gaseous SiCl3(NH3), name: amminetrichlorosilicon by G0W0@ωB97X-D3(BJ)//ωB97X-D3(BJ) (remark: not checked against measurements) → E_B of occupied level 7 (numbered from the HOMO, degenerate levels grouped) 12.2 eV, E_B of occupied level 8 (numbered from the HOMO, degenerate levels grouped) 12.3 eV, E_B of occupied level 9 (numbered from the HOMO, degenerate levels grouped) 13.2 eV, E_B of occupied level 10 (numbered from the HOMO, degenerate levels grouped) 13.6 eV, E_B of occupied level 11 (numbered from the HOMO, degenerate levels grouped) 14.0 eV, E_B of occupied level 12 (numbered from the HOMO, degenerate levels grouped) 14.1 eV
gaseous LaCl2(OSiMe3), name: dichloro(trimethylsiloxo)lanthanum by G0W0@ωB97X-D3(BJ)//ωB97X-D3(BJ) (remark: not checked against measurements) → E_B of occupied level 7 (numbered from the HOMO, degenerate levels grouped) 12.7 eV, E_B of occupied level 8 (numbered from the HOMO, degenerate levels grouped) 13.7 eV, E_B of occupied level 9 (numbered from the HOMO, degenerate levels grouped) 14.0 eV, E_B of occupied level 10 (numbered from the HOMO, degenerate levels grouped) 14.5 eV, E_B of occupied level 11 (numbered from the HOMO, degenerate levels grouped) 15.9 eV, E_B of occupied level 12 (numbered from the HOMO, degenerate levels grouped) 22.1 eV
gaseous WSF, name: fluorosulfidotungsten by G0W0@ωB97X-D3(BJ)//ωB97X-D3(BJ) (remark: not checked against measurements) → E_B of occupied level 7 (numbered from the HOMO, degenerate levels grouped) 11.4 eV, E_B of occupied level 8 (numbered from the HOMO, degenerate levels grouped) 15.3 eV, E_B of occupied level 9 (numbered from the HOMO, degenerate levels grouped) 16.2 eV, E_B of occupied level 10 (numbered from the HOMO, degenerate levels grouped) 20.8 eV, E_B of occupied level 11 (numbered from the HOMO, degenerate levels grouped) 36.0 eV
gaseous YCl2(OtBu), name: (tert-butoxo)dichloroyttrium by G0W0@ωB97X-D3(BJ)//ωB97X-D3(BJ) (remark: not checked against measurements) → E_B of occupied level 7 (numbered from the HOMO, degenerate levels grouped) 13.5 eV, E_B of occupied level 8 (numbered from the HOMO, degenerate levels grouped) 13.5 eV, E_B of occupied level 9 (numbered from the HOMO, degenerate levels grouped) 14.3 eV, E_B of occupied level 10 (numbered from the HOMO, degenerate levels grouped) 15.7 eV, E_B of occupied level 11 (numbered from the HOMO, degenerate levels grouped) 16.1 eV, E_B of occupied level 12 (numbered from the HOMO, degenerate levels grouped) 18.5 eV
gaseous Ti(NMe2)2, name: bis(dimethylamido)titanium by G0W0@ωB97X-D3(BJ)//ωB97X-D3(BJ) (remark: not checked against measurements) → E_B of occupied level 7 (numbered from the HOMO, degenerate levels grouped) 12.9 eV, E_B of occupied level 8 (numbered from the HOMO, degenerate levels grouped) 13.6 eV, E_B of occupied level 9 (numbered from the HOMO, degenerate levels grouped) 14.8 eV, E_B of occupied level 10 (numbered from the HOMO, degenerate levels grouped) 15.2 eV, E_B of occupied level 11 (numbered from the HOMO, degenerate levels grouped) 15.3 eV, E_B of occupied level 12 (numbered from the HOMO, degenerate levels grouped) 15.7 eV
gaseous SiFBr, name: bromofluorosilylene by G0W0@ωB97X-D3(BJ)//ωB97X-D3(BJ) (remark: not checked against measurements) → E_B of occupied level 7 (numbered from the HOMO, degenerate levels grouped) 24.3 eV, E_B of occupied level 8 (numbered from the HOMO, degenerate levels grouped) 37.5 eV
gaseous TiCl2(OtBu), name: (tert-butoxo)dichlorotitanium by G0W0@ωB97X-D3(BJ)//ωB97X-D3(BJ) (remark: not checked against measurements) → E_B of occupied level 7 (numbered from the HOMO, degenerate levels grouped) 12.5 eV, E_B of occupied level 8 (numbered from the HOMO, degenerate levels grouped) 12.8 eV, E_B of occupied level 9 (numbered from the HOMO, degenerate levels grouped) 12.9 eV, E_B of occupied level 10 (numbered from the HOMO, degenerate levels grouped) 13.3 eV, E_B of occupied level 11 (numbered from the HOMO, degenerate levels grouped) 13.7 eV, E_B of occupied level 12 (numbered from the HOMO, degenerate levels grouped) 14.0 eV
gaseous HfCl4(NCMe), name: (acetonitrile)tetrachlorohafnium by G0W0@ωB97X-D3(BJ)//ωB97X-D3(BJ) (remark: not checked against measurements) → E_B of occupied level 7 (numbered from the HOMO, degenerate levels grouped) 13.3 eV, E_B of occupied level 8 (numbered from the HOMO, degenerate levels grouped) 14.4 eV, E_B of occupied level 9 (numbered from the HOMO, degenerate levels grouped) 16.6 eV, E_B of occupied level 10 (numbered from the HOMO, degenerate levels grouped) 17.5 eV, E_B of occupied level 11 (numbered from the HOMO, degenerate levels grouped) 18.9 eV, E_B of occupied level 12 (numbered from the HOMO, degenerate levels grouped) 23.9 eV